DFT results

1. freestanding (001)-oriented ZrO2 thin film 6 cation layers thick, cut from the ferroelectric orthorhombic Pca2_1 phase, c as the polar axis, each termination takes up 1 H2O per cell of area 27 Å², terminations named for their as-cleaved polarity: LDA on r²SCAN+rVV10 geometries (remark: not checked against measurements; the film left that phase as it relaxed, and what it became depends on the search) surface excess energy per unit area relative to the parent crystal and gaseous H2O at 0 K, averaged over both sides 0.445 J/m^2, relative energy (references: bulk monoclinic P21/c and free H2O, 0 K) 163.5 meV per cation
2. freestanding (111)-oriented HfO2 thin film 8 cation layers thick, cut from the ferroelectric orthorhombic Pca2_1 phase, c as the polar axis, 4 O removed from each side per 45 Å² cell, 2 F added for every O removed: LDA on r²SCAN+rVV10 geometries (remark: not checked against measurements; includes the effect of the field from its faces' net charge) surface excess energy per unit area, averaged over the top and bottom surfaces and referenced to the crystal and free HF and H2O at 0 K -0.818 J/m^2, excess energy over the bulk monoclinic (P21/c) polymorph and free HF and H2O molecules at 0 K -94.7 meV per cation, reaction energy ΔEr of the pristine film with HF, releasing H2O, per O replaced by 2 F (negative if favourable) -1.825 eV
3. freestanding (011)-oriented Hf0.5Zr0.5O2 thin film 8 cation layers thick, cut from the ferroelectric orthorhombic Pca2_1 phase, polar axis c, Hf and Zr in alternate planes, at -1.5% biaxial strain, bare, faces named by its polarization as cut: HSE06 on r²SCAN+rVV10 geometries (remark: not checked against measurements; the film left that phase as it relaxed, and what it became depends on the search) (E_slab − N·E_bulk)/(2A), with E_bulk at the same strain as the slab 1.198 J/m^2, E − E_bulk(monoclinic P21/c, unstrained) 424.1 meV per cation, vacuum level difference between the polar faces (positive minus negative) 0.00 eV